First-principles data

crystal  case  functional  remark  internuclear distance r between the attacked magnesium and the leaving oxygen [Å]  Mg–F distance (attacked atom to the molecule's F) [Å]  distance between the attacking molecule's fluorine and the transferring hydrogen [Å]  distance between the leaving-group oxygen and the transferring hydrogen [Å]
MgSiO₃ in the amorphous state  reaction Mg-O + HF → Mg-F + H-O of one molecule with one Mg-O bond, at one 1.86 Å bond picked for a low transition state, with the attacked Mg bonded to 5 O, and the leaving O to 1 Si and 1 Mg at an angle of 148° to the bond, in the product  r2SCAN+rVV10  a learned potential made the glass; the molecule falls apart with no barrier; the attacked bond doesn't fully break  2.02  2.00  1.38  1.06